DFT results

Q: What does r2SCAN on HSE06 geometries give for interstitial Co in 4H-SiC [P63mc] (4H polytype, charge +1, spin 1, about C3v symmetry, nucleus: C with 4 Si at 1.88 to 1.90 Å, 5.01 Å from the atom with the most spin, mean of 6 alike)?
A: The net spin on the atom (in its Voronoi cell) is 0.003 electrons.

Task: estimate the HSE result for N on O's site next to a vacancy of O in HfO2 [Pca21] (charge 0, spin 1/2, on the O site with 3 Hf at a mean 2.10 Å and the O site with 4 Hf at a mean 2.18 Å, about C1 symmetry, nucleus: Hf with 5 O at 2.03 to 2.24 Å and 1 N at 2.07 Å, 3.94 Å from the atom with the most spin) (remark: the electron may be partly the host's own).
Answer: net spin on the atom (in its Voronoi cell) 0.136 electrons, net s spin on the atom (in its PAW sphere) 0.001 electrons, net p spin on the atom (in its PAW sphere) 0.003 electrons and net d spin on the atom (in its PAW sphere) 0.047 electrons

Task: estimate the PBEsol on HSE06 geometries result for Au at a substitutional site in Si (charge +1, spin 1, about Cs symmetry, nucleus: Si with 4 Si at 2.34 to 2.36 Å, 3.88 Å from the atom with the most spin, mean of 2 alike) (remark: the ground state is unsure).
Answer: net spin on the atom (in its Voronoi cell) 0.037 electrons

Task: estimate the r2SCAN on HSE06 geometries result for the N-H pair (N$_{\mathrm{O}}$–H$_{\mathrm{i}}$) in sinoite (Si$_{2}$N$_{2}$O) (charge -1, spin 1/2, about Cs symmetry, nucleus: Si with 1 O at 1.63 Å and 3 N at 1.71 to 1.73 Å, 3.02 Å from the atom with the most spin, mean of 2 alike) (remark: this charge is never the stable one).
Answer: net spin on the atom (in its Voronoi cell) 0.016 electrons

Q: What does PBEsol on HSE06 geometries give for interstitial B in zinc-blende SiGe [F-43m] (an ordered alloy, charge 0, spin 1/2, about Cs symmetry, nucleus: Ge with 1 B at 1.98 Å and 2 Si at 2.32 Å, with the most spin) (remark: this charge is never the stable one)?
A: The net spin on the atom (in its Voronoi cell) is 0.325 electrons.

Q: What does HSE give for a Cr-for-Si substitution in alpha-quartz SiO$_{2}$ (charge +1, spin 1/2, about C2 symmetry, nucleus: Si with 4 O at 1.59 to 1.67 Å, 3.17 Å from the atom with the most spin, mean of 2 alike)?
A: The net spin on the atom (in its Voronoi cell) is 0.003 electrons, the net p spin on the atom (in its PAW sphere) is 0.001 electrons and the net d spin on the atom (in its PAW sphere) is 0.001 electrons.

Task: estimate the DD-PBE0 on HSE06 geometries result for interstitial Fe in β-Si3N4 [P63/m] (charge +2, spin 2, about Ci symmetry, nucleus: Si with 4 N at 1.72 to 1.78 Å, 3.47 Å from the atom with the most spin, mean of 2 alike, the highest in isotropic coupling's size of 3 such).
Answer: net spin on the atom (in its Voronoi cell) 0.001 electrons

Q: What does r2SCAN on HSE06 geometries give for the vacancy-F pair (V$_{\mathrm{Ge}}$–F$_{\mathrm{i}}$) in Ge (at the measured lattice, charge -2, spin 1/2, about C1 symmetry, nucleus: F with 1 Ge at 1.80 Å, part of the defect, 2.6 Å from the atom with the most spin) (remark: probably depends on the cell's size; sensitive to the k-mesh)?
A: The net spin on the atom (in its Voronoi cell) is 0.023 electrons.

Q: What does DD-PBE0 on HSE06 geometries give for the vacancy-vacancy pair (V$_{\mathrm{O}}$–V$_{\mathrm{O}}$) in ordered Hf$_{0.5}$Zr$_{0.5}$O$_{2}$ [Pc] (polar orthorhombic phase, Hf and Zr in alternate (001) planes, charge +1, spin 1/2, on the O site with 1 Hf and 2 Zr at a mean 2.11 Å and the O site with 2 Hf and 2 Zr at a mean 2.19 Å, about C1 symmetry, nucleus: Hf with 6 O at 2.03 to 2.24 Å, 3.91 Å from the atom with the most spin)?
A: The net spin on the atom (in its Voronoi cell) is 0.178 electrons.

Task: estimate the PBEsol on HSE06 geometries result for Cu on Zr's site in monoclinic ZrO2 [P21/c] (charge -2, spin 1/2, about C1 symmetry, nucleus: Cu with 4 O at 1.91 to 2.10 Å, part of the defect and with the most spin).
Answer: net spin on the atom (in its Voronoi cell) 0.590 electrons

Task: estimate the PBEsol on HSE06 geometries result for a vacancy of As in zinc-blende GaAs [F-43m] (charge +2, spin 1/2, about C3v symmetry, nucleus: Ga with 3 As at 2.41 to 2.42 Å, with the most spin, mean of 3 alike) (remark: this charge is never the stable one).
Answer: net spin on the atom (in its Voronoi cell) 0.176 electrons

Q: What does r2SCAN on HSE06 geometries give for interstitial Al in α-Al2O3 [R-3c] (charge -2, spin 1/2, about C3 symmetry, nucleus: O with 3 Al at 1.75 to 1.80 Å, 2.96 Å from the atom with the most spin, mean of 3 alike) (remark: the state is in doubt)?
A: The net spin on the atom (in its Voronoi cell) is 0.049 electrons.